Simulation summary

According to r2SCANh, trigonal Cd3Hg2Zn3S8 [P3m1] has a calculated direct gap E_g,dir of 1.573 eV. At the GLLB-SC level, trigonal Cd3Zn5S4Se4 [P3m1] (at 4 gigapascals) shows a calculated direct gap E_g,dir of 1.826 eV. According to hybrid DFT (HSE06), orthorhombic Pd3Co2 [Cmmm] has a formation enthalpy of -0.25 eV atom⁻¹. According to vdW-DF2, trigonal Ti2Mo2SSe7 [P3m1] (remark: doubtful: it includes the strain energy of another functional's geometry) has a formation enthalpy of -0.73 eV atom⁻¹. At the hybrid DFT (HSE06) level, cubic BaSrNiVO6 [F-43m] shows a calculated band-gap energy of 0.00 eV. At the MS-B86bl level, trigonal Hf10Al6N [P-31m] shows an electronic density of states near the Fermi level (within about 0.4 eV) of 0.744 states/eV per atom. At the DFT (r2SCAN) level, Au2CdGeS4 [Pmn21] (+0.8% biaxial strain in the (100) plane) (remark: doubtful) shows a hole effective mass m_h* harmonically averaged over directions of 0.747 mₑ. According to PBEsol+D3(BJ), monoclinic C3H2F6O4S2 [P2_1] (at 4 gigapascals) (remark: doubtful) has a hole effective mass m_h* harmonically averaged over directions of 6.668 mₑ.